CsAlO₂ (cesium aluminate) (I4̄2d, No. 122), constrained to the RbAlO₂ lattice by rVV10 => calculated Eg^dir 4.895 eV
Al₂BAs₃ (P3m1, No. 156), biaxially strained by +3% in the (0001) plane, cell otherwise fixed by PBEsol+D3 => elastic strain energy 19.73 meV/atom, direction-averaged in-plane stress σip (positive for tension) 5.141 GPa
Ti₃VC₂N₂ (R3̄m, No. 166) by GGA-PBEsol (remark: without LO-TO splitting) => highest Γ-point phonon frequency 718 1/cm
Sc₂TiAlN (P4/mmm, No. 123) by HSE (remark: doubtful: it includes the strain energy of another functional's geometry) => ΔEf -1.1 eV per atom
LiSc₂O₃H (Immm, No. 71) by HSE => electron effective mass m* 0.72 m₀
TiAu₄ (I4/m, No. 87), uniaxial strain ∥ [100]: +1.5% by r²SCAN => density of states N(E) averaged over approximately EF ± 0.2 eV 0.626 states/eV per atom, elastic strain energy 0.902 meV/atom, uniaxial stress (tension positive) 1.167 GPa
Ta₂ZnAl (I4/mmm, No. 139) by SOGGA => mean atomic volume 16 Å^3/atom
CoRh₂Pt (I4̄m2, No. 119), constrained to the RuRh₂Pt lattice by r²SCAN => magnetic moment 0.8 μB per atom
Mo₂RuAg (P4mm, No. 99) by PET-OMAD-S (machine-learned potential) => mean atomic volume 15 Å^3/atom
Sr₂PbSnO (P4/mmm, No. 123) by LDA => bulk elastic modulus 58 GPa
TiNb₂TaC₃ (R3m, No. 160) by MACE-MPA-0 (machine-learned potential) (remark: without LO-TO splitting) => highest Γ-point phonon frequency 637 1/cm
SrS₂ (strontium disulfide) (I4/mcm, No. 140), under 3 GPa pressure by HSE => calculated Eg^dir 2.931 eV